rhombohedral barium hexafluoroiridate(IV) (BaIrF6) (R-3m) | r2SCAN+SOC | net magnetic moment 0.06 μB/atom
CuIn3As2S2 (P-4m2), on the lattice of CuIn3P2S2 | PBEsol (remark: without LO-TO splitting) | highest zone-center phonon frequency 314 cm-1
KZrF5 (Immm), -0.5% biaxial strain in the (001) plane | r2SCAN+SOC | energy relative to the unstrained cell 0.357 meV/atom | mean in-plane stress, positive in tension -0.573 GPa
trigonal GaIn2Te3 (P-3m1), (0001) in-plane biaxial strain of +2% | optB86b-vdW | density of states within about 0.2 eV of the Fermi level 0.407 states/eV per atom
trigonal Mo2W3NbC3 (P3m1) | r2SCAN | lattice constant a 3.071 Å | lattice constant c 14.03 Å | density 12.64 g/cm³ | mean distance to the nearest neighbour 2.124 Å
ScPbO2Cl (I4mm) | r2SCAN (remark: doubtful) | mean electron effective mass 1.93 m_e
Co2Al2Si (P-3m1), +1% uniaxial strain along [0001] | MACE-MPA-0 (machine-learned potential) | lowest optical phonon at the zone centre (negative if imaginary) 193.7 cm⁻¹
hexagonal PbBaSe2 (P63/mmc), lattice parameters set to BaCaSe2 values | HSE12+SOC | calculated smallest direct gap 1.744 eV
Mg2CdZnO4 (R-3m) | PBEsol+D3(BJ) (remark: doubtful: it includes the strain energy of another functional's geometry) | formation energy -2.03 eV/atom
orthorhombic B4PAsSb2 (Amm2) | PET-MAD-S 1.6+D3(BJ) (machine-learned potential) | lowest optical phonon at the zone centre (negative if imaginary) 97.68 cm⁻¹ | mean lattice thermal conductivity at 300 K 154.0 W/(m K) | mean lattice thermal conductivity at 300 K with a single isotope of each element 182.1 W/(m K)
monoclinic Ni10AuAg (C2/m) | PET-OMat-S (machine-learned potential) | bulk modulus 182 GPa
Rb2LiBi (Cmcm) | r2SCAN | mean electron effective mass 0.14 m_e
orthorhombic Pb2BaO3 (Immm) | PBEsol (remark: without LO-TO splitting) | highest zone-center phonon frequency 310 cm-1
tetragonal Cd2Ru (I4/mcm) | r2SCAN | density of states within about 0.4 eV of the Fermi level 0.599 states/eV per atom | highest zone-centre vibration of the computed cell 277.3 cm⁻¹ | Drude plasma energy (mean over directions) 5.750 eV | Drude plasma energy (in the basal plane) 4.937 eV | Drude plasma energy (along c) 7.102 eV | resistivity times mean free path, ρλ (mean over directions) 10.09 10⁻¹⁶ Ω m²
tetragonal MoCs2OF5 (I4mm) | HSE06 (remark: doubtful: two programs disagree under PBEsol) | lattice constant a 6.590 Å | lattice constant c 9.251 Å
SrCaAuSb (F-43m) | N12-SX | lowest optical phonon at the zone centre (negative if imaginary) 50.04 cm⁻¹